Co3NiAl6 (space group Amm2) by DFT-HSE06 (remark: doubtful: it includes the strain energy of another functional's geometry) -> ΔE_f -0.5 eV atom⁻¹
TaCr2B4 (space group Immm) by SCAN (remark: doubtful: it includes the strain energy of another functional's geometry) -> ΔE_f -0.5 eV atom⁻¹